First-principles data

| Compound | Space group | System | Functional | Remark | Mean phonon-defect scattering rate from the force-constant change alone (0.5 THz) [ns⁻¹] |
|---|---|---|---|---|---|
| rhombohedral indium gallium zinc oxide (ZnInGaO4) | R3m, No. 160 | substitutional chromium impurity at the gallium site (CrGa), ordered structure, charge state +1, 2 unpaired electrons, free-carrier scattering neglected, defect concentration 1 × 10²⁰ cm⁻³ | PBEsol (partly with r2SCAN force constants) + T-matrix and Boltzmann transport | the same calculation in r2SCAN missed its lab check on dopants that give free carriers; the defect's scattering is probably a little low; leaves out scattering by the defect's spin or reorientation; the real, disordered material conducts heat much less well | 0.0049 |